Within DFT-r2SCAN, Ag3 Ba2 Mg6 (P6̄2m) is found to have a Ba 5d partial density of states at the Fermi level per eV per Ba atom of 1.12 and an Ag 4d partial density of states at the Fermi level per eV per Ag atom of 0.029.
Au1 Sn2 Sr1 (Cmcm) was studied in DFT-r2SCAN, where its Sr 4d partial density of states at the Fermi level per eV per Sr atom equals 0.28, its Au 5d partial density of states at the Fermi level per eV per Au atom equals 0.094, its Sn 5s partial density of states at the Fermi level per eV per Sn atom equals 0.067 and its Sn 5p partial density of states at the Fermi level per eV per Sn atom equals 0.33.
Within DFT-r2SCAN, SrLa2Fe6Si6 (I4/mmm) is found to have a Sr 4d partial density of states at the Fermi level per eV per Sr atom of 0.24, a La 5d partial density of states at the Fermi level per eV per La atom of 0.41, a La 4f partial density of states at the Fermi level per eV per La atom of 0.061, a Fe 3d partial density of states at the Fermi level per eV per Fe atom of 0.75 and a Si 3p partial density of states at the Fermi level per eV per Si atom of 0.15.
Ga1 In1 Mg1 (F4̄3m) was studied in DFT-r2SCAN, where its In 5s partial density of states at the Fermi level per eV per In atom equals 0.089, its In 5p partial density of states at the Fermi level per eV per In atom equals 0.13, its Ga 4s partial density of states at the Fermi level per eV per Ga atom equals 0.028 and its Ga 4p partial density of states at the Fermi level per eV per Ga atom equals 0.21.
Within DFT-r2SCAN, P2 S1 Y3 (P3̄m1) is found to have an Y 4d partial density of states at the Fermi level per eV per Y atom of 0.36, a P 3p partial density of states at the Fermi level per eV per P atom of 0.064 and a S 3p partial density of states at the Fermi level per eV per S atom of 0.047.
Ag14 Al1 Zn1 (Amm2) was studied in DFT-r2SCAN, where its Ag 4d partial density of states at the Fermi level per eV per Ag atom equals 0.048, its Zn 3d partial density of states at the Fermi level per eV per Zn atom equals 0.007 and its Al 3p partial density of states at the Fermi level per eV per Al atom equals 0.65.
Within DFT-r2SCAN, Al3 Pd2 Zn1 Zr3 (P6̄2m) is found to have a Zr 4d partial density of states at the Fermi level per eV per Zr atom of 1.13, a Pd 4d partial density of states at the Fermi level per eV per Pd atom of 0.29, a Zn 3d partial density of states at the Fermi level per eV per Zn atom of 0.021 and an Al 3p partial density of states at the Fermi level per eV per Al atom of 0.22.
Within DFT-r2SCAN, Al2 Sc1 Zn1 (P4/mmm) is found to have a Sc 3d partial density of states at the Fermi level per eV per Sc atom of 0.57, a Zn 3d partial density of states at the Fermi level per eV per Zn atom of 0.012 and an Al 3p partial density of states at the Fermi level per eV per Al atom of 0.19.
Ag4 Sc1 Zr1 (P4/mmm) was studied in DFT-r2SCAN, where its Sc 3d partial density of states at the Fermi level per eV per Sc atom equals 0.45, its Zr 4d partial density of states at the Fermi level per eV per Zr atom equals 0.69 and its Ag 4d partial density of states at the Fermi level per eV per Ag atom equals 0.025.
Within DFT-r2SCAN, Er3 Pt1 (Pnma) is found to have an Er 5d partial density of states at the Fermi level per eV per Er atom of 0.96 and a Pt 5d partial density of states at the Fermi level per eV per Pt atom of 0.14.
TiNbMoMn (F-43m) was studied in DFT-r2SCAN, where its Ti 3d partial density of states at the Fermi level per eV per Ti atom equals 0.99, its Nb 4d partial density of states at the Fermi level per eV per Nb atom equals 0.76, its Mo 4d partial density of states at the Fermi level per eV per Mo atom equals 0.49 and its Mn 3d partial density of states at the Fermi level per eV per Mn atom equals 1.39.
Within DFT-r2SCAN, ZnNi2Se3 (P-3m1) is found to have a Zn 3d partial density of states at the Fermi level per eV per Zn atom of 0.003, a Ni 3d partial density of states at the Fermi level per eV per Ni atom of 0.17 and a Se 4p partial density of states at the Fermi level per eV per Se atom of 0.13.
NbPt5Al (P4/mmm) was studied in DFT-r2SCAN, where its Nb 4d partial density of states at the Fermi level per eV per Nb atom equals 0.84, its Pt 5d partial density of states at the Fermi level per eV per Pt atom equals 0.085 and its Al 3p partial density of states at the Fermi level per eV per Al atom equals 0.083.
Within DFT-r2SCAN, Pd1 Pu2 Rb1 S4 (Cmcm) is found to have a Pd 4d partial density of states at the Fermi level per eV per Pd atom of 0.54, a Pu 6d partial density of states at the Fermi level per eV per Pu atom of 0.074, a Pu 5f partial density of states at the Fermi level per eV per Pu atom of 1.62 and a S 3p partial density of states at the Fermi level per eV per S atom of 0.14.
Within DFT-r2SCAN, Sc2Mg5Al (Amm2) is found to have a Sc 3d partial density of states at the Fermi level per eV per Sc atom of 1.41 and an Al 3p partial density of states at the Fermi level per eV per Al atom of 0.29.
Sn1 Ti3 (Pm3̄n) was studied in DFT-r2SCAN, where its Ti 3d partial density of states at the Fermi level per eV per Ti atom equals 0.71, its Sn 5s partial density of states at the Fermi level per eV per Sn atom equals 0.009 and its Sn 5p partial density of states at the Fermi level per eV per Sn atom equals 0.10.
Ag4 Ca3 Zn4 (C2/m) was studied in DFT-r2SCAN, where its Ca 3d partial density of states at the Fermi level per eV per Ca atom equals 0.51, its Ag 4d partial density of states at the Fermi level per eV per Ag atom equals 0.032 and its Zn 3d partial density of states at the Fermi level per eV per Zn atom equals 0.005.
Within DFT-r2SCAN, Co1 Sr1 Y3 (Pm3̄m) is found to have a Sr 4d partial density of states at the Fermi level per eV per Sr atom of 1.04, an Y 4d partial density of states at the Fermi level per eV per Y atom of 0.96 and a Co 3d partial density of states at the Fermi level per eV per Co atom of 0.23.
Sr2Al3Ge (R-3m) was studied in DFT-r2SCAN, where its Sr 4d partial density of states at the Fermi level per eV per Sr atom equals 0.36, its Al 3p partial density of states at the Fermi level per eV per Al atom equals 0.35, its Ge 4s partial density of states at the Fermi level per eV per Ge atom equals 0.017 and its Ge 4p partial density of states at the Fermi level per eV per Ge atom equals 0.29.
Within DFT-r2SCAN, Pd1 Rh2 Y5 (I4/mcm) is found to have an Y 4d partial density of states at the Fermi level per eV per Y atom of 0.94, a Rh 4d partial density of states at the Fermi level per eV per Rh atom of 0.23 and a Pd 4d partial density of states at the Fermi level per eV per Pd atom of 0.15.
Hf5CoSn3 (P63/mcm) was studied in DFT-r2SCAN, where its Hf 5d partial density of states at the Fermi level per eV per Hf atom equals 0.88, its Co 3d partial density of states at the Fermi level per eV per Co atom equals 0.74, its Sn 5s partial density of states at the Fermi level per eV per Sn atom equals 0.013 and its Sn 5p partial density of states at the Fermi level per eV per Sn atom equals 0.14.
Mg3Ag4In (R-3m) was studied in DFT-r2SCAN, where its Ag 4d partial density of states at the Fermi level per eV per Ag atom equals 0.028, its In 5s partial density of states at the Fermi level per eV per In atom equals 0.071 and its In 5p partial density of states at the Fermi level per eV per In atom equals 0.42.
Sn2 Ta5 V1 (P4̄m2) was studied in DFT-r2SCAN, where its Ta 5d partial density of states at the Fermi level per eV per Ta atom equals 0.96, its V 3d partial density of states at the Fermi level per eV per V atom equals 1.46, its Sn 5s partial density of states at the Fermi level per eV per Sn atom equals 0.014 and its Sn 5p partial density of states at the Fermi level per eV per Sn atom equals 0.15.
Within DFT-r2SCAN, EuCr2B6 (Immm) is found to have a Eu 5d partial density of states at the Fermi level per eV per Eu atom of 0.23, a Eu 4f partial density of states at the Fermi level per eV per Eu atom of 0.63, a Cr 3d partial density of states at the Fermi level per eV per Cr atom of 0.90 and a B 2p partial density of states at the Fermi level per eV per B atom of 0.11.